Calculated properties

Within LAK on r2SCAN geometries, a Zn atom (neighbours O at 1.93, 1.95, 1.97 and 2.01 Å; nearest metal In at 3.11 Å; 2.96 Å from the defect) at interstitial H (charge 0; as H on metal; nearest metals In at 2.1 Å, In at 2.7 Å, In at 2.8 Å, Zn at 3.0 Å and In at 3.4 Å) in low-density a-InGaZnO4 (ρ = 5.53 g/cm³) (remark: a learned potential made the glass; this form is never the stable one in HSE06) is found to have a net s spin on the atom (in its PAW sphere) of -0.002 electrons, a net p spin on the atom (in its PAW sphere) of -0.003 electrons and a net d spin on the atom (in its PAW sphere) of 0.003 electrons.